formula; system; method; remark; result
m-hafnium dioxide; Rh-on-Hf substitution (Rh_{Hf}), net magnetization 0 μB (q = -1), 1 μB (q = -2); HSE06; -; "mass-weighted displacement ΔQ between the charge states (-1/-2) 2.84 amu^½ Å; largest displacement of an atom between the charge states (-1/-2) 0.35 Å"
beta-trisilicon tetranitride; As-on-N substitution (As_{N}), N site surrounded by 3 Si atoms averaging 1.74 Å away, m_tot(q = -2) = 0 μB, m_tot(q = -3) = 1 μB; r2SCAN; "it has rearranged away from the named sites; one charge is never the lowest (negative U)"; "mass-weighted displacement ΔQ between the charge states (-2/-3) 5.15 amu^½ Å; largest displacement of an atom between the charge states (-2/-3) 0.43 Å"